Calculated properties

Q: What does r²SCAN+DMFT at 600 K with no U on the anions give for LiNbO3-type lead nickelate?
A: The share of incident solar energy absorbed by a flat surface in DMFT is 75.8 % and the DMFT-calculated reflectivity R at λ = 5000 nm is 74 %.

Q: What does r²SCAN+DMFT at 600 K with a fixed double counting and no 4f levels on divalent Yb give for YbFe6Ge6 [P6/mmm, No. 191]?
A: The share of incident solar energy absorbed by a flat surface in DMFT is 46.6 %, the DMFT-calculated reflectivity R at λ = 5000 nm is 83 % and the plasma energy from the DMFT conductivity integrated up to 0.5 eV is 3.84 eV.